Calculated properties

When an In-for-Sb substitution in Y4Sb3 (space group No. 220) (sublattice concentration 1/12) is calculated with DFT (r2SCAN), the length of lattice vector a is 9.216 angstrom, the ⟨d⟩ from the doped site to its 8 NNs is 3.193 angstrom and the change in cell volume per atom is 0.415 %.